{"formula": "Fe8Si", "sg": "R-3", "case": "(11-26) surface", "xc": "r2SCAN", "work function [eV]": 4.03}
{"formula": "S4O4", "sg": "Immm, no. 71", "xc": "r2SCAN+rVV10", "volume [Å³ per atom]": 19.0}
{"formula": "Fe7Al", "sg": "Im-3m", "xc": "r2SCAN", "net moment [μB per atom]": 2.24}
{"formula": "MnCo2As2", "sg": "P21/m, no. 11", "xc": "r2SCAN+rVV10", "volume [Å³ per atom]": 13.6}